Calculated properties

NPtTa₃ (Pmmm) / MS-PBEl (remark: doubtful: it includes the strain energy of another functional's geometry) / energy of formation: -0.58 eV/atom
GaNiTi₂ (P4/mmm) / DFT-r2SCAN (remark: doubtful: two programs disagree under PBEsol) / resistivity times mean free path, ρλ (along c): 12.58 10⁻¹⁶ Ω m²
Cu3Au-type MnNi₃ / r²SCAN+SOC / net moment: 1.38 μB/atom; vs lab value: saturation moment per atom 1.1 μB (Cu3Au(L1_2) type, ordered, extrapolated to 0 K, highest reported value)
AgCo₄Ta (F4̄3m) / PBEsol+DMFT / largest lasting moment of a d shell in the paramagnet: 0.415 μB / largest instantaneous moment of a d shell: 1.487 μB / mass enhancement of the quasiparticles: 1.691
OScZr₃ (Pm3̄m) / DFT-HSE06 / volume: 18.8 Å³/atom
As₃Ga₅Sb₂ (I4̄m2) / PET-OMAD-S+D3(BJ) (machine-learned potential) / volume: 24.1 Å³/atom
Bi2Se2ICl (Cm) / DFT (LDA) / mean electron mass: 0.36 m_e
SbTe₃ (P4/mmm) / N12-SX (remark: doubtful) / density of states within about 0.2 eV of the Fermi level: 0.436 states/eV per atom / mean Fermi velocity: 14.50 10⁵ m/s
chalcopyrite AgInSe₂, (110) biaxial strain, ε∥ = +1.5%, ε⊥ = 0 / DFT-PBEsol / energy relative to the unstrained cell: 4.446 meV/atom / mean in-plane stress, positive in tension: 1.685 GPa
Ga₂SSeTe (Cc) / PET-OMat-S (machine-learned potential) / energy of formation: -0.50 eV/atom
K₃Na₂RbSb₂ (P3m1) / DFT (LDA) / energy of formation: -0.48 eV/atom
PtWZr₆ (I4/mmm), 3 GPa / DFT-r2SCAN / lattice constant a: 4.682 Å / lattice constant c: 14.77 Å / density: 9.502 g/cm³ / mean distance to the nearest neighbour: 2.907 Å / shortest distance from Pt to its first shell of neighbours: 2.861 Å / longest distance from Pt to its first shell of neighbours: 2.861 Å